Calculated properties

[ωB97M-V//ωB97X-D3(BJ)] gas-phase SiH3⁺ elimination from the rearranged form of Co(SiH3)(CO)3⁺, giving Co(CO)3 (remark: not checked against measurements; unsure, as CCSD(T) disagrees; the double hybrid and the other functionals disagree): E_diss at 0 K = 2.83 eV
[PBEsol on HSE06 geometries] ferroelectric orthorhombic HfO2, Y_Hf-Al_Hf associate, charge -1, spin 1/2, about C1 symmetry, nucleus: Hf with 7 O at 2.06 to 2.30 Å, 3.58 Å from the atom with the most spin (remark: this charge is never the stable one; the electron may be partly the host's own): N↑ − N↓ in the atom's Voronoi cell = -0.001 electrons
[r2SCAN+rVV10] TiSi2(C54)(001), rearranged from the bare surface, at 5.1 adsorbed Br per nm², reaction 1/2 Br2(g) → Br(surface), 1.57 nm² supercell (remark: not checked against measurements; a rebuilt layer, which a real surface needn't reach): average reaction energy from zero to this coverage = -2.49 eV, interval-averaged reaction energy (coverage from 3.8/nm² to the current coverage) = -2.56 eV
[r²SCAN] fluorine at the coincidence interface joining Ru(0001) to β-Si3N4(0001), lowest-energy interstitial position, area per solute 1.58 nm², commensurate at 25:3 surface cells, twist angle of 30°, in-plane strains of 2.6% and 2.6% in Si3N4 (remark: not checked against measurements; an idealized interface, with no sites tried inside the Si3N4): segregation energy relative to a substitutional site in bulk Ru (negative = favorable segregation) = -4.14 eV
[HSE06 on r2SCAN geometries] amorphous indium-zinc oxide (5:1 In:Zn), O atom (bonded to 2 In and 2 Zn; 2.88 Å from the defect) at interstitial H (charge -1; as a hydroxyl; nearest metals Zn at 2.2 Å, In at 2.4 Å, In at 2.5 Å, In at 2.7 Å and In at 3.1 Å) (remark: such values missed their lab check; a learned potential made the glass; the structure isn't a minimum in HSE06; it may ionize in a larger cell; metals trap two of the electrons, and in HSE06 such forms are almost never as stable as charge +1; includes a lasting rearrangement of the glass): ¹⁷O C_Q = 1.78 MHz
[transition-state theory on RPBE//r2SCAN+rVV10] β phase of the clean GaAs(001)-c(4×4) surface, reaction Sb(CH3)3(g) → Sb(CH3)2* + CH3* (dissociative adsorption) at the two atoms of one dimer (bare As and bare As), middle dimer of the dimer group, 1.28 nm² slab cell (remark: r2SCAN+rVV10 missed its lab check on barriers; one fragment hasn't reached its own site): log10 of the rate in s⁻¹ per unoccupied site for gas-phase reactant at 1 Torr crossing the barrier at 400 °C = -17.2, log10 of the rate in s⁻¹ per unoccupied site for gas-phase reactant at 1 Torr crossing the barrier at 550 °C = -13.5, log10 of the rate in s⁻¹ per unoccupied site for gas-phase reactant at 1 Torr crossing the barrier at 700 °C = -11.0
[HSE06] α-quartz SiO2, Zr_Si-Hf_Si associate, most stable geometry for each charge state (remark: the pair may not be bound; depends on the cell's size; not checked against measurements): d(E_T − E_V)/dp, +1/0 level = 146 meV/GPa, pressure derivative of the (+1/0) level depth below the conduction-band minimum = -41 meV/GPa
[harmonic transition-state theory on RPBE//rev-vdW-DF2] Al(C2H5)–aminoalkoxide bond scission, Al(C2H5)(dmap)* → Al(C2H5)* + dmap*, on the aluminum-terminated NiAl(100) surface, dmap: 1-dimethylamino-2-propoxide: log10 of the rate constant of the forward reaction in s⁻¹ at 200 °C = 9.9, log10 of the rate constant of the forward reaction in s⁻¹ at 300 °C = 10.4, log10 of the rate constant of the forward reaction in s⁻¹ at 400 °C = 10.8, log10 of the reverse rate coefficient in s⁻¹ per surface site at 300 °C, for unit coverages of the reacting species = 4.5
[DD-PBE0 on HSE06 geometries] InGaZnO4 (P2/m), N on O's site next to N on O's site, Ga and Zn ordered in rows, charge -1, spin 1/2, on the O site with 2 Ga and 2 Zn at a mean 2.03 Å and the O site with 2 Ga and 2 Zn at a mean 2.03 Å, about C1 symmetry, nucleus: O with 1 Ga at 1.84 Å and 2 Zn at 1.92 to 2.02 Å, 2.83 Å from the atom with the most spin (remark: the sign means little, as η is near 1): e²qQ/h for ¹⁷O = 3.77 MHz
[HSE06 on r2SCAN geometries] amorphous gallium-zinc oxide (1:1 Ga:Zn), O atom (bonded to 2 Ga and 1 Zn; 2.79 Å from the defect) at an O vacancy holding one H (charge +1; as H on metal; the missing O was bonded to 2 Ga and 1 Zn; nearest metals Ga at 1.8 Å, Ga at 2.7 Å, Zn at 3.0 Å, Zn at 3.5 Å and Ga at 3.6 Å) (remark: such values missed their lab check; a learned potential made the glass): ¹⁷O C_Q = 5.25 MHz
[G0W0@ωB97X-D3(BJ)//ωB97X-D3(BJ)] gaseous AlMe2(tBu), name: (tert-butyl)dimethylaluminium (remark: not checked against measurements): E_B of occupied level 8 (numbered from the HOMO, degenerate levels grouped) = 14.9 eV, E_B of occupied level 9 (numbered from the HOMO, degenerate levels grouped) = 15.6 eV, E_B of occupied level 10 (numbered from the HOMO, degenerate levels grouped) = 17.9 eV, E_B of occupied level 11 (numbered from the HOMO, degenerate levels grouped) = 21.8 eV, E_B of occupied level 12 (numbered from the HOMO, degenerate levels grouped) = 22.1 eV, E_B of occupied level 13 (numbered from the HOMO, degenerate levels grouped) = 24.9 eV
[r2SCAN+rVV10] Ga DB backed by three As atoms near the In0.5Ga0.5As(110)/Al2O3 interface, 0.8 Å into the In0.5Ga0.5As from interface 2, the lower (110) face of In0.5Ga0.5As against Al2O3, total charge 0, reaction: Ga• + HF → Ga-F + H (remark: one path at one site in one model; not checked against measurements): total-energy change from separated reactants to separated products = 0.49 eV
[PBEsol ΔSCF on r2SCAN+rVV10 geometries] clean (0001) surface of β-Si3N4, Mo atom (in C5MoO5; bonded to 5 C, and to N and Si of the surface) of reacted Mo(CO)6 (split into C5MoO5 (on N and Si) and CO (on N and Si)), adsorbed at an areal density of 0.67/nm² (remark: its lab check passed, but had no case like this; the surface is metastable, as it has a lower form; its calibration, in a metal, may not carry over; other products may be lower; less sure for a transition metal in a compound): E_B(Mo 3d5/2) (adsorbate-free surface E_vac = 0, calibrated to one experimental line) = 233.85 eV
[r2SCAN on r2SCAN+rVV10 geometries] clean Rh(111), Cl atom (bonded to W, and to 2 Rh of the surface; Cl-W 2.89 Å, Cl-surface Rh 2.43 to 2.45 Å) of intact adsorbed WOCl4, adsorbed at an areal density of 1.01/nm² (remark: partly dissociated, with a bond stretched by over 18%; at best metastable, as a reacted form is lower): atoms-in-molecules (AIM) charge on Cl in the ground state = -0.47 e, Bader charge of Cl with the core hole (hole charge included) = -0.02 e, increase in the adsorbate's Bader electron population with the core hole (an overestimate of the charge transfer) = 0.67
[HSE06 + transition-state theory with a kT/h prefactor] near-interface O vacancy in Al2SiO5/GaN(0001), 3.0 Å into the amorphous Al2SiO5 from interface 1, the Ga face, (0001), of GaN against Al2SiO5, total charge +1, reaction: H in the O vacancy → the vacancy + H on a nearby anion (remark: one path at one site in one model; not checked against measurements): log10(k_forward [s⁻¹]), ZPE included, at 125 °C = -11.3, log10(k_forward [s⁻¹]), ZPE included, at 400 °C = -1.2
[PBE0-D3(BJ)//ωB97X-D3(BJ)] the gas-phase oxidative addition Mo(CH2CHCHCH2)2 + CH4 → MoH(CH2CHCHCH2)2(CH3) (remark: the same calculation in ωB97M-V missed its lab check on activation energies; one step's saddle wasn't found in DFT): enthalpy of the singlet transition state for step 2 of 2 relative to the separated reactants at 298 K = 12.5 kJ/mol